Computed values

Within vdW-DF3-opt2, Al4TeSeS2 in R3m is found to have a formation enthalpy of -0.73 eV atom⁻¹. WTi3Si2Ge2 in Pmmm was studied in DFT-HSE06 (remark: doubtful: it includes the strain energy of another functional's geometry), where its formation enthalpy equals -0.32 eV atom⁻¹.